DFT results

crystal & case & method & remark & energy relative to the bulk rutile (P42/mnm) phase and free HF and H2O at 0 K [meV per cation] \\
\hline
isolated slab of 4 cation layers cleaved from bulk rutile TiO2 (P42/mnm) along the (110) plane & 2×1 cell, with 2 × (O replaced by 2 F) on each face per 38 Å² cell & PBEsol on r²SCAN+rVV10 geometries & not checked against measurements; these methods wrongly put other TiO2 phases below rutile & -137.5 \\